Simulation summary

the study of a defect in HSE06 (on r²SCAN's structures) run on LuBiO4 (P2/c), vanadium replacing lutetium finished: defect's deepest level by HSE06, from the nearer band edge = 0.71 eV